Simulation summary

At the DFT-PBEsol level, ordered Sr0.5Ca0.5TiO3(100) [I-42m, No. 121] (slab thickness = 8.1 Å) shows a calculated smallest direct gap of 2.453 eV.

At the PET-MAD-S 1.6 (machine-learned potential) level, Cd2SSe [P3m1] shows a V/N of 27.0 Å³/atom.